compound & symmetry & case & experiment & theory & remark & theoretical E$_{gap}$ [eV] \\
\hline
Sn$_2$Ge$_3$SeTe$_4$ & R3m, No. 160 & (11-20)-oriented surface, film thickness 4.3 Å & - & SCAN+rVV10 & - & 1.01 \\
LaYZn2In2 & P-3m1 & - & - & HSE06 & - & 0.00 \\
MnNiS$_4$ & C2/m, No. 12 & two-dimensional crystal, 1L & - & HSE06 & - & 0.59 \\
CaRuIrSi$_2$ & I-4m2, No. 119 & (100)-oriented surface, film thickness 6.2 Å & - & r2SCAN+SOC & - & 0.00 \\
MoReS$_3$Te & Pmn2$_1$, No. 31 & two-dimensional crystal, 2 ML & - & HSE06+D3(BJ) & - & 0.00 \\
Y$_2$Ni$_2$Se & R-3m, No. 166 & (11-20)-oriented surface, film thickness 7.8 Å & - & r2SCAN+rVV10 & - & 0.00 \\
BaMgPF & P4/nmm, No. 129 & (100)-oriented surface, film thickness 8.6 Å & - & HSE06 & - & 2.01 \\
Sc3Ir2Ga4 & C2/m & (100) surface, 8.5 Å film & - & HSE06 & - & 0.00 \\
RuRh$_2$Ga$_3$ & P-3m1, No. 164 & (10-10)-oriented surface, film thickness 7.3 Å & - & r²SCAN & - & 0.00 \\
Ge$_3$N$_4$ & I-43d, No. 220 & - & - & HSE06 & - & 3.56 \\
Zr$_2$S & Cmcm, No. 63 & - & - & GFN1-xTB (tight binding) & - & 0.00 \\
SnGeS$_2$Se$_2$ & P1, No. 1 & - & - & HSE06+D3 & - & 1.15 \\
Te$_2$As$_2$S & R-3m, No. 166 & two-dimensional crystal, 2 ML & - & HSE12s & - & 1.20 \\
W$_2$Mo & I4/mmm, No. 139 & (101)-oriented surface, film thickness 11.9 Å & - & HSE03 & - & 0.00 \\
Nb$_2$MoGa$_2$ & P4/mbm, No. 127 & (101)-oriented surface, film thickness 6.2 Å & - & HSE06 & - & 0.00 \\
Cr$_2$O$_3$ & - & (010)-oriented film, ~8 Å thick & - & HSE06 & not the ground state & 2.67 \\
Hf$_5$TaC$_6$ & - & (010)-oriented film, ~15 Å thick ({110} of the parent cubic lattice), outermost C replaced by Ge & - & HSE06 & - & 0.00 \\
Ti4AuIn3 & P4/mmm & (110) surface, 4.2 Å film & - & HISS & - & 0.00 \\
In$_3$Se$_2$ & C2/m, No. 12 & - & - & PBEsol & - & 0.00 \\
ScPtAg & P4/nmm & (001) surface, 8.7 Å film & - & PBEsol & - & 0.00 \\
W$_3$TaMo$_2$Al$_2$ & Pmm2, No. 25 & - & - & MS1 & - & 0.00 \\
Ca4YSe5 & I4/m & (110) surface, 13.0 Å film & - & LDA & - & 0.00 \\
GaSiO$_3$ & P-31m, No. 162 & (11-20)-oriented surface, film thickness 7.0 Å & - & HSE06 & - & 4.68 \\
Bi$_6$Sb$_4$SeS & C2/m, No. 12 & - & - & HSE06 & - & 0.00 \\
Ru$_2$Co & P-6m2, No. 187 & - & - & HSEsol & - & 0.00 \\
rock-salt AgCl & - & (001)-oriented surface, film thickness 10.9 Å & bulk AgCl (Fm-3m): band gap 3.2 eV (indirect) & PBE0@PBE & - & 3.36 \\
Cu$_4$As & I4/m, No. 87 & (100)-oriented surface, film thickness 8.7 Å & - & r²SCAN & - & 0.00 \\
Na$_3$GaI$_4$ & I4/mmm, No. 139 & (100)-oriented surface, film thickness 16.0 Å & - & BEEF-vdW & - & 2.53 \\
CsTl$_2$NbTe$_4$ & I-42m, No. 121 & - & - & LDA & - & 1.60 \\
In3Al2N3P2 & Cm & (010) surface, 3.6 Å film & - & HSE06 & - & 2.78 \\
Hf4ZrSTe9 & Cm & sheet, 1 layer & - & LDA & - & 0.00 \\
YWB4 & Pbam & (010) surface, 11.6 Å film & - & N12-SX & - & 0.00 \\